We ran DFT (r2SCAN) on O at the bcc Mo Σ13 (510)[001] symmetric tilt boundary (one solute atom per 0.76 nm²) (remark: this method missed its lab check) and found that its segregation energy from an interstitial site in bulk Mo (negative if bound) (most stable site) is -2.62 eV.